Simulation summary

Crystal	Symmetry	Case	Method	Formation energy [eV]
ordered Zr0.4Ti0.6	Cm, #8	neutral zirconium-on-titanium antisite defect (Zr(Ti)) (site 4 of 6), Ti-rich environment, 30 atoms per supercell	DFT (PBEsol)	-0.1